Computed values

Crystal & Case & Method & Remark & Result \\
\hline
atomic F adlayer on the Al-terminated RuAl(100) surface & θ_F = 9.8 atoms/nm² & rev-vdW-DF2 & this method missed its lab check on pure metals & E$_{ads}$ per F atom vs. gas-phase HF − ½ H$_{2}$, negative when exothermic -1.73 eV \\
regular Al–O bond near the Al$_{2}$O$_{3}$/Ge(001) interface & 0.9 Å into the amorphous Al2O3 from interface 1, the upper (001) face of Ge against Al2O3, total charge 0, reaction: Al-O + H2O → Al-OH + H-O & HISS & one path at one site in one model; an end point may not be fully relaxed; the end is hardly a minimum; not checked against measurements & final-state energy on the reaction path, measured from the unreacted neutral site and isolated H$_{2}$O 0.22 eV \\
NbI$_{5}$ + SiH(CH$_{3}$)$_{3}$ → NbHI$_{4}$ + SiI(CH$_{3}$)$_{3}$ (gas-phase ligand exchange) & - & ωB97X-D3(BJ) & - & Nb-H distance (new bond, first product) 1.69 Å; Mayer bond order of the first product's new niobium–hydrogen bond 0.92; Hirshfeld partial charge on the Nb atom of the first product 0.45 e; length of the newly formed Si–I bond in the second product 2.45 Å; MBO of the newly formed Si–I bond in product 2 1.06; Hirshfeld charge of the silicon atom in the second product 0.35 e \\
ZnSe (space group F-43m) doped with 6.9×10²⁰ cm⁻³ Li occupying 3.12% of the Zn sublattice & neutral dopants in a periodic supercell, undoped r2SCAN lattice parameters, without SOC & HSE06 on r2SCAN geometries & not checked against measurements & free-hole-to-acceptor ratio p/N$_{A}$ 1; calculated band gap E$_{g}$ of the undoped host 2.381 eV \\